Simulation summary

Compound & Space group & Case & Functional & Remark & Result \\
\hline
a-SiO$_2$ with one OH per six Si and one extra Ir atom & - & q = +3 e, Fermi level in mid-gap, arithmetic mean over the global-minimum sites of the cells & PBEsol on r2SCAN geometries & not checked against measurements; the glass is a bond-switching model & solution energy (against bulk Ir) 10.47 eV; solution energy (against a free Ir atom) 2.10 eV \\
Ti2AlC & P63/mmc & N trapped at a vacancy of C, N next to 6 Ti, including the vacancy's formation, N taken from N2 gas, removed C referred to the pure element & r2SCAN & not checked against measurements & solution energy (without zero-point energy) -2.08 eV; solution energy (with zero-point energy) -2.06 eV \\
an extra Ru atom in amorphous La2O3 & - & charge +4, Fermi level at mid-gap, mean over cells' lowest sites & r2SCAN & not checked against measurements; a learned potential made the glass; the glass settled further in some cells & solution energy (against bulk Ru) 1.86 eV \\
RhSi & Pnma & Ta on Si's site, rich limits set by the pure elements or spontaneous vacancies, ignoring other compounds & PBEsol on r2SCAN geometries & not checked against measurements & solution energy (Rh-rich, Ta from bulk Ta) 0.68 eV; solution energy (Si-rich, Ta from bulk Ta) 2.45 eV \\